Computed values

Calculations on Cu₅Au₂Ga₂ (P-1) with DFT (r2SCAN) yield an average Bader volume of Cu of 12.2 Å^3, an average Bader volume of Au of 19.9 Å^3 and an average Bader volume of Ga of 12.9 Å^3.
With r²SCAN+rVV10, we obtain for FrP (P2₁2₁2₁) an average Bader volume of Fr of 42.1 Å^3 and an average Bader volume of P of 30.4 Å^3.
Calculations on Sc4GaSiC2 (P-6m2) with DFT (r2SCAN) yield an average Bader volume of Sc of 10.6 Å^3, an average Bader volume of Ga of 29.7 Å^3, an average Bader volume of Si of 27.9 Å^3 and an average Bader volume of C of 17.2 Å^3.
With DFT (r2SCAN), we obtain for La2MnNi4Ge3 (P-4m2) an average Bader volume of La of 20.6 Å^3, an average Bader volume of Mn of 13.7 Å^3, an average Bader volume of Ni of 15.2 Å^3 and an average Bader volume of Ge of 18.4 Å^3.
With DFT (r2SCAN), we obtain for carobbiite (KF) an average Bader volume of K of 19.5 Å^3 and an average Bader volume of F of 18.1 Å^3.
Calculations on NpPuO4 (R-3m) with r²SCAN+U yield an average Bader volume of Np of 15.6 Å^3, an average Bader volume of Pu of 15.3 Å^3 and an average Bader volume of O of 12.2 Å^3.
With DFT (r2SCAN), we obtain for Sc₂MgRh₄Al (P4/mmm) an average Bader volume of Sc of 9.5 Å^3, an average Bader volume of Mg of 5.2 Å^3, an average Bader volume of Rh of 22.5 Å^3 and an average Bader volume of Al of 7.4 Å^3.
Calculations on Ba₂NiPt₄Sn₃ (P-4m2) with DFT (r2SCAN) yield an average Bader volume of Ba of 25.0 Å^3, an average Bader volume of Ni of 15.7 Å^3, an average Bader volume of Pt of 26.3 Å^3 and an average Bader volume of Sn of 20.5 Å^3.
Calculations on Sc3CrAl3Si2 (P-62m) with DFT (r2SCAN) yield an average Bader volume of Sc of 11.6 Å^3, an average Bader volume of Cr of 21.8 Å^3, an average Bader volume of Al of 13.4 Å^3 and an average Bader volume of Si of 29.1 Å^3.
Calculations on CeI₂F (P6₃/mmc) with r²SCAN+rVV10 yield an average Bader volume of Ce of 19.4 Å^3, an average Bader volume of I of 45.1 Å^3 and an average Bader volume of F of 12.2 Å^3.
Calculations on Ag₂HfF₆ (P-62m) with DFT (r2SCAN) yield an average Bader volume of Ag of 17.4 Å^3, an average Bader volume of Hf of 9.3 Å^3 and an average Bader volume of F of 11.2 Å^3.
Calculations on Ca₂GaBiP (P2₁/m) with r²SCAN+rVV10 yield an average Bader volume of Ca of 15.4 Å^3, an average Bader volume of Ga of 24.4 Å^3, an average Bader volume of Bi of 47.5 Å^3 and an average Bader volume of P of 34.5 Å^3.
With r²SCAN+rVV10, we obtain for C₁₁H₁₄N₂O₄ (P2₁) an average Bader volume of C of 8.9 Å^3, an average Bader volume of H of 5.9 Å^3, an average Bader volume of O of 15.8 Å^3 and an average Bader volume of N of 9.7 Å^3.
With DFT (r2SCAN), we obtain for CaPt₂Ga₄ (Pnma) an average Bader volume of Ca of 12.8 Å^3, an average Bader volume of Pt of 24.4 Å^3 and an average Bader volume of Ga of 15.2 Å^3.
Calculations on Fe₂C₂N₃H₃F₅ (C2/c) with DFT (r2SCAN) yield an average Bader volume of Fe of 8.2 Å^3, an average Bader volume of C of 8.4 Å^3, an average Bader volume of N of 13.8 Å^3, an average Bader volume of H of 4.1 Å^3 and an average Bader volume of F of 14.5 Å^3.
With r²SCAN+rVV10, we obtain for C₁₂H₁₆CdN₂O₁₀ (P-1) an average Bader volume of N of 13.2 Å^3, an average Bader volume of H of 3.1 Å^3, an average Bader volume of Cd of 14.8 Å^3, an average Bader volume of C of 8.3 Å^3 and an average Bader volume of O of 17.2 Å^3.
Calculations on CaLaPd₅Ge₂ (P4/mmm) with DFT (r2SCAN) yield an average Bader volume of Ca of 13.7 Å^3, an average Bader volume of La of 18.6 Å^3, an average Bader volume of Pd of 19.8 Å^3 and an average Bader volume of Ge of 18.4 Å^3.
Calculations on YbAg (Pnma) with DFT (r2SCAN) yield an average Bader volume of Yb of 19.5 Å^3 and an average Bader volume of Ag of 30.9 Å^3.
With r²SCAN+rVV10, we obtain for Pr4N2Te3 (Pnma) an average Bader volume of Pr of 21.5 Å^3, an average Bader volume of N of 17.3 Å^3 and an average Bader volume of Te of 43.4 Å^3.
With DFT (r2SCAN), we obtain for Y5Ir4Au (P4/mmm) an average Bader volume of Y of 14.0 Å^3, an average Bader volume of Ir of 26.8 Å^3 and an average Bader volume of Au of 28.3 Å^3.
With DFT (r2SCAN), we obtain for CrAu₁₄Sn (Amm2) an average Bader volume of Cr of 11.8 Å^3, an average Bader volume of Au of 18.2 Å^3 and an average Bader volume of Sn of 17.2 Å^3.
Calculations on Zn7In (Fm-3m) with DFT (r2SCAN) yield an average Bader volume of Zn of 15.4 Å^3 and an average Bader volume of In of 18.8 Å^3.
With DFT (r2SCAN), we obtain for Y2AuGe2 (P4/mbm) an average Bader volume of Y of 16.0 Å^3, an average Bader volume of Au of 28.3 Å^3 and an average Bader volume of Ge of 23.2 Å^3.
Calculations on CePtAl₅ (P4/mmm) with DFT (r2SCAN) yield an average Bader volume of Ce of 20.6 Å^3, an average Bader volume of Pt of 39.9 Å^3 and an average Bader volume of Al of 14.1 Å^3.
With DFT (r2SCAN), we obtain for CaZn₃Ga₂ (C2/m) an average Bader volume of Ca of 14.8 Å^3, an average Bader volume of Zn of 16.8 Å^3 and an average Bader volume of Ga of 22.6 Å^3.
Calculations on Ba2Mg16In (R3m) with DFT (r2SCAN) yield an average Bader volume of Ba of 32.1 Å^3, an average Bader volume of Mg of 23.1 Å^3 and an average Bader volume of In of 47.6 Å^3.
Calculations on Cs2Cu3ZrF12 (P21/m) with r²SCAN+U yield an average Bader volume of Cs of 36.2 Å^3, an average Bader volume of Cu of 9.1 Å^3, an average Bader volume of Zr of 9.6 Å^3 and an average Bader volume of F of 14.4 Å^3.
With DFT (r2SCAN), we obtain for AlZr₆N₄ (Cmcm) an average Bader volume of Al of 23.3 Å^3, an average Bader volume of Zr of 14.0 Å^3 and an average Bader volume of N of 12.8 Å^3.
Calculations on orthorhombic CoTe₂ with DFT (r2SCAN) yield an average Bader volume of Co of 12.7 Å^3 and an average Bader volume of Te of 27.2 Å^3.
With DFT (r2SCAN), we obtain for K₂PbO₃ (P6₃/mcm) an average Bader volume of K of 18.1 Å^3, an average Bader volume of Pb of 15.0 Å^3 and an average Bader volume of O of 15.3 Å^3.
With DFT (r2SCAN), we obtain for Mn₂Co₂Ni₂InGa (P-4m2) an average Bader volume of Mn of 11.1 Å^3, an average Bader volume of Co of 12.7 Å^3, an average Bader volume of Ni of 13.1 Å^3, an average Bader volume of In of 15.3 Å^3 and an average Bader volume of Ga of 12.4 Å^3.
Calculations on Ta₃V₇Si₆ (P-62m) with DFT (r2SCAN) yield an average Bader volume of Ta of 15.7 Å^3, an average Bader volume of V of 10.6 Å^3 and an average Bader volume of Si of 16.9 Å^3.